{"formula": "aqueous Si-N bond scission in Si(NHSiH3)(NH2)2-NHSiH3 (a cluster representing silicon nitride) by H3PO4 in the presence of H3O⁺", "case": "associative reaction path, 1 M etchant as a preformed complex, 3 added explicit waters", "xc": "r²SCAN-D4/SMD//B3LYP-D4", "remark": "this method missed its lab check", "Int3 adduct free energy vs. free reactants (25 °C) [kJ/mol]": -60.3, "Gibbs free energy change at 25 °C on going from the separated reactants to transition state 4 (breaking of the Si-N bond) [kJ/mol]": -41.8, "ΔG(separated reactants → product complex) at 25 °C [kJ/mol]": -119.0}
{"formula": "aqueous HF2⁻-mediated cleavage of Si-O in SiF3-OAl(OH)3⁻, a cluster mimicking Al silicate", "case": "3 additional explicit water molecules, 1 M etchant, associative mechanism", "xc": "LC-ωPBE-D3(BJ)/SMD//B3LYP-D4", "remark": "this method missed its lab check; continuum solvation is poor at so high a charge; includes the metal's uptake of water; the metal may hold too few waters; forms with a further bridge, which can be much lower, were left out", "Int3 adduct free energy vs. free reactants (25 °C) [kJ/mol]": 6.4, "Gibbs free energy change at 25 °C on going from the separated reactants to transition state 4 (breaking of the Si-O bond) [kJ/mol]": 34.3, "ΔG(separated reactants → product complex) at 25 °C [kJ/mol]": -11.6}
{"formula": "hydrolytic cleavage of the silicon–nitrogen bond of the SiCN model compound SiF3-N(CH3)2 facilitated by aqueous H3PO4", "case": "3 additional explicit water molecules, 1 M etchant, associative mechanism", "xc": "LC-ωPBE-D3(BJ)/SMD//B3LYP-D4", "remark": "this method missed its lab check", "Int3 adduct free energy vs. free reactants (25 °C) [kJ/mol]": -56.3, "ΔG(separated reactants → product complex) at 25 °C [kJ/mol]": -99.4}
{"formula": "Si–N bond cleavage by aqueous HF2⁻ in the silicon nitride cluster model SiF3-N(SiH3)2", "case": "2 additional explicit water molecules, 1 M etchant, associative mechanism", "xc": "ωB97M-V/C-PCM//B3LYP-D4", "remark": "this method missed its lab check", "Int3 adduct free energy vs. free reactants (25 °C) [kJ/mol]": -66.5, "Gibbs free energy change at 25 °C on going from the separated reactants to transition state 4 (breaking of the Si-N bond) [kJ/mol]": -53.4, "ΔG(separated reactants → product complex) at 25 °C [kJ/mol]": -74.2}
{"formula": "the aqueous cleavage of the Si-N bond of Si(OSiH3)(NH2)2-NHSiH3 (a cluster model of silicon oxynitride) by H2F3⁻", "case": "3 further explicit waters, etchant at 1 mol/L, associative path", "xc": "LC-ωPBE-D3(BJ)/SMD//B3LYP-D4", "remark": "this method missed its lab check", "Int3 adduct free energy vs. free reactants (25 °C) [kJ/mol]": -78.5, "free energy of the adduct INT4 relative to the isolated reactants at 25 °C [kJ/mol]": -36.9, "ΔG(TS5) vs. separated reactants (H transfer, 25 °C) [kJ/mol]": -34.8, "ΔG for forming the fifth intermediate, an adduct, from the separate reactants at 25 °C [kJ/mol]": -35.3, "Gibbs energy ΔG of transition state 6 (silicon–nitrogen bond cleavage) at 25 °C referenced to the reactants at infinite separation [kJ/mol]": -16.9, "ΔG(separated reactants → product complex) at 25 °C [kJ/mol]": -95.3}
{"formula": "HO2⁻ cleavage of the Si–N bond in Si(NH2)F2–NHSiH3 (Si3N4 cluster model) in aqueous solution, without O–O bond scission", "case": "3 additional explicit water molecules, 1 M etchant, associative mechanism", "xc": "DLPNO-CCSD(T)/CBS//B3LYP-D4 plus ωB97M-V/SMD solvation", "remark": "this method missed its lab check", "Int3 adduct free energy vs. free reactants (25 °C) [kJ/mol]": -41.0, "ΔG(TS4) vs. separated reactants (H transfer, 25 °C) [kJ/mol]": -18.6, "free energy of the adduct INT4 relative to the isolated reactants at 25 °C [kJ/mol]": -29.4, "free-energy difference at 25 °C (fifth transition state, with Si–N cleavage, minus separated reactants) [kJ/mol]": -3.3, "ΔG(separated reactants → product complex) at 25 °C [kJ/mol]": -46.3}
{"formula": "aqueous cleavage of the Si-O bond of the silicon oxynitride cluster model Si(NH2)2(OH)-OSiH3 by F⁻ with NH4⁺", "case": "associative reaction path, 1 M etchant as a preformed complex, 3 added explicit waters", "xc": "PBE0-D3(BJ)/SMD//B3LYP-D4", "remark": "this method missed its lab check", "Int3 adduct free energy vs. free reactants (25 °C) [kJ/mol]": -23.0, "Gibbs free energy change at 25 °C on going from the separated reactants to transition state 4 (breaking of the Si-O bond) [kJ/mol]": 36.5, "ΔG(separated reactants → product complex) at 25 °C [kJ/mol]": -0.9}
{"formula": "Si–O bond cleavage in water of the SiON model cluster Si(NH2)2(OH)–OSiH3 by HF2⁻ accompanied by NH4⁺", "case": "associative reaction path, 1 M etchant as a preformed complex, 3 added explicit waters", "xc": "r²SCAN-D4/SMD//B3LYP-D4", "remark": "this method missed its lab check", "Int3 adduct free energy vs. free reactants (25 °C) [kJ/mol]": -76.8, "Gibbs free energy change at 25 °C on going from the separated reactants to transition state 4 (breaking of the Si-O bond) [kJ/mol]": 0.9, "ΔG(separated reactants → product complex) at 25 °C [kJ/mol]": -12.3}
{"formula": "H2O2-mediated cleavage of the Hf–N bond in aqueous solution (O–O bond preserved, oxidised hafnium nitride surface modelled as a Hf(OH)3-NH2 cluster)", "case": "extra explicit waters: 3, etchant: 1 M, path: new group binds to the metal first", "xc": "PBE0-D3(BJ)/SMD//B3LYP-D4", "remark": "this method missed its lab check; includes the metal's uptake of water; the metal may hold too few waters", "relative Gibbs energy of IM3 (bond unbroken, new non-aqua ligand on the metal center, separated reactants = 0, 25 °C) [kJ/mol]": -118.8, "Gibbs free energy change at 25 °C on going from the separated reactants to transition state 4 (breaking of the Hf-N bond) [kJ/mol]": -71.2, "ΔG(separated reactants → product complex) at 25 °C [kJ/mol]": -99.9}
{"formula": "aqueous reaction of the HF2⁻ ion with Sc(OH)2(H2O)–OSi(OH)3 (a molecular model of scandium silicate) to cleave the Sc–O linkage", "case": "extra explicit waters: 3, etchant: 1 M, path: new group binds to the metal first", "xc": "ωB97M-V/SMD//B3LYP-D4", "remark": "this method missed its lab check; includes the metal's uptake of water; the metal may hold too few waters; forms with a further bridge, which can be much lower, were left out", "relative Gibbs energy of IM3 (bond unbroken, new non-aqua ligand on the metal center, separated reactants = 0, 25 °C) [kJ/mol]": -93.2, "Gibbs free energy change at 25 °C on going from the separated reactants to transition state 4 (breaking of the Sc-O bond) [kJ/mol]": -70.0, "ΔG(separated reactants → product complex) at 25 °C [kJ/mol]": -96.9}
{"formula": "scission of the Si–O bond of Si(C6H5)(OH)2-OSiH3, a cluster model of a low-κ film or a silane monolayer, by HF together with H3O⁺ in water", "case": "associative reaction path, 1 M etchant as a preformed complex, 3 added explicit waters", "xc": "PBE0-D3(BJ)/SMD//B3LYP-D4", "remark": "this method missed its lab check", "Int3 adduct free energy vs. free reactants (25 °C) [kJ/mol]": 41.2, "ΔG(separated reactants → product complex) at 25 °C [kJ/mol]": 1.5}
{"formula": "Si(NH2)3-NH2 + NH3 reaction in water (Si–N bond breaking, silicon nitride cluster model)", "case": "3 additional explicit water molecules, 1 M etchant, associative mechanism", "xc": "DLPNO-CCSD(T)/CBS//B3LYP-D4 plus ωB97M-V/SMD solvation", "remark": "this method missed its lab check", "Int3 adduct free energy vs. free reactants (25 °C) [kJ/mol]": 60.3, "ΔG(separated reactants → product complex) at 25 °C [kJ/mol]": 9.2}